First-principles data

BeCu₂S₄Sn (space group I4̄2m, tetragonal) by LDA -> formation energy -0.6 eV atom⁻¹
Fe4Al3 (space group I4/mmm) by r²SCAN+rVV10 -> magnetic moment 1.3 μB/atom
InN₆Sc₃Y₂ (space group P3m1, trigonal) by HISS -> calculated E_g 1.9 eV
magnetite (Fe3O4) (space group Fd-3m), at 5 GPa by PBEsol -> density of states N(E) averaged over approximately E_F ± 0.4 eV 0.843 states/eV per atom, spin polarization near the Fermi level -93.05 %
AgLa₂Ni (space group P4/mmm, tetragonal) by AM05 -> density of states N(E) averaged over approximately E_F ± 0.2 eV 1.118 states/eV per atom, mean Fermi velocity ⟨v_F⟩ 3.592 10⁵ m/s
NNbV (space group P31m, trigonal) by optB88-vdW -> density of states N(E) averaged over approximately E_F ± 0.2 eV 0.479 states/eV per atom
CdHg₂In₃Sb₃Te₃ (space group Cm, monoclinic) by r²SCAN+rVV10 -> formation energy -0.2 eV atom⁻¹
Al₃InSb₄ (space group R3m, rhombohedral) by HSE06 -> calculated direct gap E_g,dir 1.445 eV
GaIn₂P₃ (space group I4̄m2, tetragonal), -1.5% (001) biaxial strain by DD-r²SCANH -> calculated E_g 1.7 eV
BiGe₂SbSe₅ (space group R3m, rhombohedral) by rVV10 (remark: without LO-TO splitting) -> top zone-centre optical mode 201 cm-1
MoNiSi2 (space group P4/nmm) by r2SCAN -> formation energy -0.5 eV atom⁻¹
O₃Y₂Zr (space group I4/mmm, tetragonal), in the unit cell of Y₂ZrN₃ by PBEsol (remark: doubtful) -> density of states N(E) averaged over approximately E_F ± 0.2 eV 0.418 states/eV per atom